Calculated properties

| compound | symmetry | case | functional | remark | result |
|---|---|---|---|---|---|
| Cu₆NiZn | P4/mmm | Ni_Zn⁰ defect, cell size N_atoms = 32 | HSE06 | - | DOS within ~0.4 eV of EF 0.239 states/eV per atom |
| ordered Sn₀.₂Ge₀.₆Si₀.₂ | R3m | Sb_Sn defect (site 1 of 2), 1 out of 6 | r2SCAN | - | DOS within ~0.4 eV of EF 0.189 states/eV per atom |
| BiLa₂S | R-3m | Se_S defect, 14.3% Se doping | HISS | - | DOS within ~0.4 eV of EF 0.359 states/eV per atom |
| La3Rh18GaSi11 | C2 | - | HISS | - | DOS within ~0.4 eV of EF 0.265 states/eV per atom |
| Al₄Au₃Ca₂In | P-4m2 | V_Au⁰ defect (4-fold site), cell size N_atoms = 30 | r2SCAN | - | DOS within ~0.4 eV of EF 0.408 states/eV per atom |
| 1T-NbTe₂ | - | Zr_Nb defect, 1 out of 9 | OFR2 | - | DOS within ~0.4 eV of EF 0.607 states/eV per atom |
| InIr₇ | Fm-3m | Bᵢ⁰ defect, cell size N_atoms = 32 | vdW-DF-cx | - | DOS within ~0.4 eV of EF 0.803 states/eV per atom |
| FeGa₂MnPt₄ | P4/mmm | Os_Fe defect, 1 out of 4 | r2SCAN+rVV10 | - | DOS within ~0.4 eV of EF 0.388 states/eV per atom; spin polarization near the Fermi level -19.59 %; total spin magnetic moment of the cell 30.17 Bohr magnetons; maximum local spin moment 4.089 Bohr magnetons |
| Ba₂F₅ | Ibam | Se_F defect (site 2 of 3), 1 out of 20 | r2SCAN+SOC | doubtful: the average over energy may be far from the value at the Fermi level itself, and can even change the other way | DOS within ~0.4 eV of EF 0.101 states/eV per atom |
| PdTe₅ | P2/m | Pb_Pd defect, 1 out of 4 | HSE06 | - | DOS within ~0.4 eV of EF 0.373 states/eV per atom |
| Ga₃La₂Rh₄Zn | P-4m2 | V_Ga⁰ defect (5-fold site), cell size N_atoms = 30 | HISS | - | DOS within ~0.4 eV of EF 0.343 states/eV per atom |
| IrNi7GeSi7 | Pm | - | LDA | - | DOS within ~0.4 eV of EF 0.286 states/eV per atom |
| L12 InPt₃ | - | Fe_In defect, 1 out of 8 | LDA | - | DOS within ~0.4 eV of EF 0.910 states/eV per atom; maximum local spin moment 0.001 Bohr magnetons; spin polarization near the Fermi level 1.22 % |
| CaLa₂NSb | P4/mmm | V_La⁰ defect, cell size N_atoms = 30 | HSEsol | - | DOS within ~0.4 eV of EF 0.451 states/eV per atom |
| NiAs-type SnCu | P63/mmc | Mn substituting for Sn, 1 in 16 | v2-sregTM | - | DOS within ~0.4 eV of EF 0.332 states/eV per atom; spin polarization near the Fermi level -5.37 %; total spin magnetic moment of the cell 4.568 Bohr magnetons; maximum local spin moment 4.141 Bohr magnetons |
| CoFe₃Ni₁₂ | P4/mmm | - | HSE06 | - | DOS within ~0.4 eV of EF 0.228 states/eV per atom; spin polarization near the Fermi level -2.18 %; maximum local spin moment 3.544 Bohr magnetons |